DFT results

We ran HSE06 on hexagonal BaF2 (at p = 8 GPa) and found that its electron effective mass m* is 0.55 m0.